Relaxed structures from a DFT study of the reaction Co(acac)2* → Co(CH3C(O)CHC(CH2)O)(acac)* + H* on Co/Si-terminated CoSi(100) precovered with 20.5 Co per nm²

They can include metastable forms and reference structures, such as a clean host or a free molecule. Learned potentials proposed many of the starting structures, and made any amorphous part.

A slab (Co96Si64, net moment 55 μB), relaxed in rev-vdW-DF2 with the first 64 atoms held:
160
Lattice="12.4992 0 0 0 12.4992 0 0 0 27.5" pbc="T T F"
Co 0 2.219 6
Co 6.25 2.219 6
Co 3.125 5.344 6
Co 9.374 5.344 6
Co 0 8.469 6
Co 6.25 8.469 6
Co 3.125 11.594 6
Co 9.374 11.594 6
Si 0.983 0 6.055
Si 7.232 0 6.055
Si 4.107 3.125 6.055
Si 10.357 3.125 6.055
Si 0.983 6.25 6.055
Si 7.232 6.25 6.055
Si 4.107 9.374 6.055
Si 10.357 9.374 6.055
Si 4.687 0.58 6.874
Si 10.937 0.58 6.874
Co 2.468 1.562 6.929
Co 8.718 1.562 6.929
Si 1.562 3.704 6.874
Si 7.812 3.704 6.874
Co 5.593 4.687 6.929
Co 11.842 4.687 6.929
Si 4.687 6.829 6.874
Si 10.937 6.829 6.874
Co 2.468 7.812 6.929
Co 8.718 7.812 6.929
Si 1.562 9.954 6.874
Si 7.812 9.954 6.874
Co 5.593 10.937 6.929
Co 11.842 10.937 6.929
Co 4.687 2.468 8.21
Co 10.937 2.468 8.21
Co 1.562 5.593 8.21
Co 7.812 5.593 8.21
Co 4.687 8.718 8.21
Co 10.937 8.718 8.21
Co 1.562 11.842 8.21
Co 7.812 11.842 8.21
Si 0.58 1.562 8.264
Si 6.829 1.562 8.264
Si 3.704 4.687 8.264
Si 9.954 4.687 8.264
Si 0.58 7.812 8.264
Si 6.829 7.812 8.264
Si 3.704 10.937 8.264
Si 9.954 10.937 8.264
Co 5.344 0 9.138
Co 11.594 0 9.138
Si 3.125 0.983 9.084
Si 9.374 0.983 9.084
Co 2.219 3.125 9.138
Co 8.469 3.125 9.138
Si 0 4.107 9.084
Si 6.25 4.107 9.084
Co 5.344 6.25 9.138
Co 11.594 6.25 9.138
Si 3.125 7.232 9.084
Si 9.374 7.232 9.084
Co 2.219 9.374 9.138
Co 8.469 9.374 9.138
Si 0 10.357 9.084
Si 6.25 10.357 9.084
Co 0.006 2.215 10.424
Co 6.254 2.215 10.424
Co 3.13 5.339 10.425
Co 9.38 5.339 10.425
Co 0.005 8.464 10.425
Co 6.254 8.464 10.425
Co 3.13 11.589 10.425
Co 9.38 11.589 10.425
Si 4.115 3.122 10.474
Si 10.365 3.123 10.474
Si 0.99 6.247 10.475
Si 7.24 6.247 10.474
Si 4.115 9.372 10.475
Si 10.365 9.372 10.474
Si 0.99 12.497 10.474
Si 7.239 12.497 10.474
Si 4.678 0.571 11.297
Si 10.928 0.571 11.297
Co 2.48 1.555 11.347
Co 8.729 1.556 11.346
Si 1.554 3.696 11.297
Si 7.803 3.696 11.297
Co 5.605 4.68 11.347
Co 11.855 4.68 11.347
Si 4.679 6.821 11.297
Si 10.928 6.821 11.297
Co 2.48 7.805 11.347
Co 8.73 7.805 11.347
Si 1.554 9.946 11.298
Si 7.803 9.946 11.297
Co 5.605 10.93 11.347
Co 11.854 10.93 11.347
Co 4.711 2.46 12.609
Co 10.961 2.46 12.607
Co 1.585 5.585 12.61
Co 7.836 5.585 12.609
Co 4.711 8.711 12.61
Co 10.961 8.711 12.608
Co 1.586 11.835 12.609
Co 7.837 11.836 12.609
Si 0.607 1.511 12.707
Si 6.857 1.511 12.707
Si 3.731 4.635 12.707
Si 9.982 4.635 12.707
Si 0.607 7.76 12.708
Si 6.856 7.76 12.708
Si 3.732 10.885 12.708
Si 9.981 10.885 12.709
Co 5.293 0.002 13.505
Co 11.543 0.002 13.506
Co 2.168 3.126 13.506
Co 8.419 3.126 13.505
Co 5.293 6.25 13.505
Co 11.543 6.251 13.505
Co 2.168 9.376 13.506
Co 8.418 9.376 13.506
Si 3.156 1.02 13.567
Si 9.407 1.02 13.565
Si 0.03 4.144 13.568
Si 6.282 4.144 13.565
Si 3.156 7.269 13.566
Si 9.407 7.27 13.566
Si 0.032 10.395 13.567
Si 6.282 10.394 13.566
Co 0.084 2.225 14.814
Co 6.333 2.227 14.814
Co 3.207 5.35 14.815
Co 9.457 5.352 14.814
Co 0.084 8.476 14.816
Co 6.333 8.476 14.816
Co 3.21 11.601 14.816
Co 9.457 11.603 14.816
Co 4.067 3.052 14.994
Co 10.317 3.054 14.993
Co 0.941 6.177 14.994
Co 7.192 6.179 14.994
Co 4.066 9.301 14.995
Co 10.316 9.305 14.993
Co 0.944 12.424 14.995
Co 7.189 12.428 14.994
Co 2.361 1.61 15.636
Co 8.613 1.61 15.633
Co 5.487 4.735 15.634
Co 11.733 4.737 15.637
Co 2.362 7.858 15.635
Co 8.611 7.862 15.635
Co 5.487 10.983 15.635
Co 11.734 10.987 15.637
Co 4.707 0.774 15.71
Co 10.957 0.776 15.711
Co 1.579 3.899 15.71
Co 7.83 3.901 15.708
Co 4.706 7.023 15.709
Co 10.953 7.026 15.708
Co 1.582 10.149 15.71
Co 7.831 10.15 15.709
